First-principles data

## K4SSe (P4/mmm)
MS2 results
energy of formation: -1.2 eV per atom

## LuIn2Al (P4/mmm)
optB88-vdW results
remark: doubtful
mean Fermi velocity: 7.172 10⁵ m/s

## CaPd2Pb (Immm)
DFT-PBEsol results
density of states within about 0.4 eV of the Fermi level: 0.478 states/eV per atom
highest zone-centre vibration of the computed cell: 210.2 cm⁻¹

## HfPtGa2 (Cmcm)
MACE-MPA-0 (machine-learned potential) results
bulk modulus: 160 GPa

## BiSbSTe2 (Cm)
rVV10 results
energy of formation: -0.2 eV per atom

## Ca4Pt2FeNiN2 (I4/mmm)
DFT (LDA) results
net moment: 0.1 μB per atom

## V3HfCN3 (I4mm)
DFT-r2SCAN results
volume: 10 Å³ per atom

## RuPtO4 (Cmmm)
SevenNet-l3i5 (machine-learned potential) results
volume: 11 Å³ per atom

## ScZrZnCd (I4/mmm), constrained to the YZrZnCd lattice
DFT-HSE06 results
lowest optical phonon at the zone centre (negative if imaginary): 75.60 cm⁻¹

## Rh (P63/mmc)
DFT (LDA) results
density of states within about 0.2 eV of the Fermi level: 1.375 states/eV per atom
energy relative to the fcc structure: 21.49 meV/atom

## wurtzite BeO, +3.6% shear deformation between [0001] and [1-100]
DFT-r2SCAN results
energy relative to the unstrained cell: 4.083 meV/atom
shear stress: 5.270 GPa

## SnPt2S6 (C2/m)
r²SCAN+D3(BJ) results
calculated smallest direct gap: 1.699 eV

## Mg3HgO4 (P-6m2)
DFT-PBEsol results
shear modulus (Hill average): 16.58 GPa
Young's modulus (Hill average): 47.47 GPa
elastic constant C11: 149.2 GPa
elastic constant C12: 144.9 GPa
elastic constant C13: 81.31 GPa
elastic constant C33: 146.4 GPa

## Ta2Co (I4/mcm)
DFT-r2SCAN results
lowest optical phonon at the zone centre (negative if imaginary): 89.97 cm⁻¹

## MgZn2Se3 (P3m1)
PET-OMAD-S (machine-learned potential) results
bulk modulus: 56 GPa

## ZrTiSe4 (P2/m), +3% equibiaxial strain in (100), other strain components zero
vdW-DF2 results
energy relative to the unstrained cell: 17.52 meV/atom
mean in-plane stress, positive in tension: 3.260 GPa